Calculated properties

Compound  Space group  Theory  Remark  Bulk modulus B0 [GPa]
SnPbGe7Si  Cm  MACE-MPA-0 (machine-learned potential)  -  57
Cs4Ca2MgZnAs4  I-42m  HISS  -  22
Li2YSbTeSe3  Pm  PET-OMAD-S (machine-learned potential)  -  39
Ba4SSe3  P4/mmm  PET-OMat-S (machine-learned potential)  -  36
Ca3NF3  P21/m  PET-MAD-S 1.6 (machine-learned potential)  -  68
lithium indium ditelluride (LiInTe2)  P-3m1  GAM  -  24
ScTiNi2  P4/mmm  PET-OMat-S (machine-learned potential)  -  122
Hg5S2Se2Te  R3m  DFT (PBEsol)  -  51
La2Al2SeS3  Cm  BEEF-vdW  -  60
Ga2Al2As3Sb  Cmm2  PET-OMAD-S (machine-learned potential)  -  61
Zr4CoPd  P4/mmm  EAM (force field)  -  123
VCr2SiC4  P3m1  HSE06 hybrid DFT  -  233
Cs5CuSb2  R-3m  PET-OMat-S (machine-learned potential)  -  12
TaTe4  P4/mcc  PET-OMAD-S (machine-learned potential)  -  34
Sc2Ru3In  Cmmm  DFT (PBEsol)  -  167
Ti4PdAg  Cmmm  DFT (PBEsol)  -  140
HfTeH2  Pmn21  HSE06 hybrid DFT  -  91
HgAl4Sb4S  R3m  PET-OMat-S (machine-learned potential)  -  47
Si5Sn  P3m1  optPBE-vdW  -  72
FeCoSi4  I422  HSE06 hybrid DFT  -  210
LaAu4  I4/mmm  DFT (PBEsol)  -  116
BaIr2Ru  R3m  MACE-MPA-0 (machine-learned potential)  -  80
In2AlGaTe4  Cm  GAM  doubtful: it relaxed to a cell whose proportions differ from the given one's by over 8%  10
Sr2Zn2GeSn  P-6m2  DFT (PBEsol)  -  46
TaTiMo2P4  Amm2  DFT (PBEsol)  -  206
Mo2ZnC  P-6m2  DFT (PBEsol)  -  218
CuInSn  F-43m  DFT-LDA  -  83
AuNiSn  P4/nmm  MACE-MPA-0 (machine-learned potential)  -  96
Ti3C2As  P63/mmc  PET-OMat-S (machine-learned potential)  -  187
Mg2ZrGeN4  Pmn21  DFT (PBEsol)  -  138
KNaLi2Te2  P4mm  DFT (PBEsol)  -  23
VPt2S3Se3  P3m1  rVV10  -  50